{"formula": "NaNdSe2", "sg": "R-3m, No. 166", "xc": "HSE06", "net magnetic moment μ [Bohr magnetons per atom]": 0.8}
{"formula": "Fe5Ga(100)", "sg": "Cmmm, No. 65", "case": "3.9 Å thick layer", "xc": "PBEsol", "net magnetic moment μ [Bohr magnetons per atom]": 2.0}
{"formula": "TaRu3Co2Al4", "sg": "Amm2, No. 38", "xc": "HSE06", "net magnetic moment μ [Bohr magnetons per atom]": 0.1}
{"formula": "HfTiVSe6", "sg": "Cm", "case": "sheet, 2 layers", "xc": "vdW-DF-cx", "net magnetic moment μ [Bohr magnetons per atom]": 0.1}
{"formula": "FePt2", "case": "slab cut parallel to the (10-10) plane, film thickness ~15 Å", "xc": "PBEsol", "net magnetic moment μ [Bohr magnetons per atom]": 1.3}
{"formula": "NdCoSb2", "sg": "P4/nmm, No. 129", "xc": "HSE06", "net magnetic moment μ [Bohr magnetons per atom]": 1.3}
{"formula": "VNbO4", "sg": "P-421m", "case": "(100) surface, 7.0 Å film", "xc": "PBEsol", "net magnetic moment μ [Bohr magnetons per atom]": 0.2}
{"formula": "Fe2Ni(001)", "sg": "Cmcm, No. 63", "case": "3.4 Å thick layer", "xc": "PBEsol", "net magnetic moment μ [Bohr magnetons per atom]": 2.2}
{"formula": "VTe2", "sg": "R3m", "case": "sheet, 4 layers", "xc": "rev-vdW-DF2", "net magnetic moment μ [Bohr magnetons per atom]": 0.3}
{"formula": "MoSn4S10", "sg": "C2/m, No. 12", "case": "2D sheet, 2-layer", "xc": "rVV10", "net magnetic moment μ [Bohr magnetons per atom]": 0.1}
{"formula": "PdNi5(10-10)", "sg": "P-62m, No. 189", "case": "3.8 Å thick layer", "xc": "r²SCAN", "net magnetic moment μ [Bohr magnetons per atom]": 0.8}
{"formula": "KRhF6(11-20)", "sg": "R-3m, No. 166", "case": "11.3 Å thick layer", "xc": "PBEsol", "net magnetic moment μ [Bohr magnetons per atom]": 0.2}
{"formula": "Sc2TiMnSi2(001)", "sg": "P-4m2, No. 115", "case": "7.0 Å thick layer", "xc": "MS0", "remark": "doubtful", "net magnetic moment μ [Bohr magnetons per atom]": 0.2}
{"formula": "Fe3CoSn4", "sg": "Im-3m, No. 229", "xc": "PBEsol", "remark": "not the ground state", "net magnetic moment μ [Bohr magnetons per atom]": 0.2}
{"formula": "Mn4CuAl5(110)", "sg": "P4/mmm, No. 123", "case": "3.9 Å thick layer", "xc": "HSE06", "net magnetic moment μ [Bohr magnetons per atom]": 1.5}
{"formula": "FeGaAl(100)", "sg": "I4mm, No. 107", "case": "12.1 Å thick layer", "xc": "r²SCAN", "net magnetic moment μ [Bohr magnetons per atom]": 0.5}